Computed values

At the r2SCAN-D4//PBE0-D3(BJ) level, the gas-phase reaction OCHCHCO → CHCHO + CO (remark: not checked against measurements; a species has a lower, rearranged form) shows a molar enthalpy of reaction at 298 K of 335.3 kJ mol⁻¹.